{"formula": "CsI₃", "sg": "No. 62", "case": "(001) face, 5.0 Å film", "xc": "LDA", "electron affinity [eV]": 4.15}
{"formula": "ferroelectric LiNbO₃", "case": "(112̄0) face, 5.1 Å film", "xc": "LDA", "electron affinity [eV]": 3.38, "experimental value": "LiNbO3 (R3c): electron affinity = 1.5 eV"}
{"formula": "Sn2PbGeSe4", "case": "sheet", "xc": "HSEsol", "remark": "doubtful", "electron affinity [eV]": 3.18}
{"formula": "BiAs", "sg": "No. 160", "case": "(112̄0) face, 16.7 Å film", "xc": "PBE", "electron affinity [eV]": 4.39}
{"formula": "ordered AlP₀.₄As₀.₆", "sg": "No. 119", "case": "(100) face, 4.0 Å film", "xc": "HSE06", "electron affinity [eV]": 3.49}
{"formula": "InGaTeSe", "case": "sheet", "xc": "r2SCAN", "remark": "doubtful", "electron affinity [eV]": 4.18}
{"formula": "SnSi₂Ge₃", "sg": "No. 44", "case": "(010) face, 18.2 Å film, hydrogen-capped", "xc": "PBE0@PBE", "electron affinity [eV]": 3.03}
{"formula": "In₄AlGa₃Se₄Te₄", "case": "nanosheet", "xc": "PBE0@PBE", "remark": "doubtful", "electron affinity [eV]": 3.99}
{"formula": "SrMg₂FeH₈", "sg": "No. 164", "case": "(101̄0) face, 7.8 Å film", "xc": "PBE", "remark": "doubtful", "electron affinity [eV]": 2.24}
{"formula": "ilmenite-type LiAsO3", "sg": "R-3", "case": "(11-20) surface, 4.8 Å film", "xc": "revPBE+D3(BJ)", "electron affinity [eV]": 4.10}
{"formula": "ordered Sn₀.₂₅Si₀.₇₅", "sg": "No. 160", "case": "(112̄0) face, 6.1 Å film, hydrogen-capped", "xc": "HSEsol", "electron affinity [eV]": 3.20}
{"formula": "ordered PbS₀.₄Se₀.₆", "sg": "No. 12", "case": "(110) face, 4.1 Å film", "xc": "PBE", "electron affinity [eV]": 3.79}
{"formula": "WMoS4", "sg": "Cm", "case": "sheet, 1 layer", "xc": "PBE", "electron affinity [eV]": 4.12}
{"formula": "BeZnSTe", "sg": "No. 8", "case": "(010) face, 7.7 Å film", "xc": "HSE06@PBE", "electron affinity [eV]": 3.03}
{"formula": "GeSiN₂O", "sg": "No. 4", "case": "(100) face, 19.2 Å film", "xc": "HSE03", "electron affinity [eV]": 3.40}
{"formula": "SnBiSbTe₄", "sg": "No. 160", "case": "nanosheet, 2 layers", "xc": "rev-vdW-DF2", "remark": "doubtful", "electron affinity [eV]": 4.53}
{"formula": "InSbSTe₂", "case": "nanosheet", "xc": "r2SCAN+D4", "remark": "doubtful", "electron affinity [eV]": 5.16}
{"formula": "2H-WTe2", "sg": "P63/mmc", "case": "sheet, 2 layers", "xc": "rev-vdW-DF2", "electron affinity [eV]": 3.85}
{"formula": "wurtzite MgTe", "sg": "No. 186", "case": "(101̄0) face, 16.0 Å film", "xc": "LDA", "electron affinity [eV]": 3.97}
{"formula": "ordered Sn₀.₂₅Si₀.₂₅Ge₀.₅", "sg": "No. 122", "case": "(110) face, 8.3 Å film, hydrogen-capped", "xc": "LDA", "electron affinity [eV]": 3.68}
{"formula": "InBAsBi", "sg": "No. 160", "case": "(112̄0) face, 8.3 Å film", "xc": "PBE", "electron affinity [eV]": 4.03}
{"formula": "In2GaP3", "sg": "Imm2", "case": "(010) surface, 18.2 Å film", "xc": "WC", "electron affinity [eV]": 4.06}
{"formula": "C", "case": "O substituting for C in a sheet, 1 in 32", "xc": "LDA", "electron affinity [eV]": 3.79}
{"formula": "wurtzite GaAs", "sg": "P63mc", "case": "(11-20) surface, 8.0 Å film", "xc": "PBE+D4", "electron affinity [eV]": 3.76, "experimental value": "GaAs (F-43m): electron affinity = 4.07 eV (p-type)"}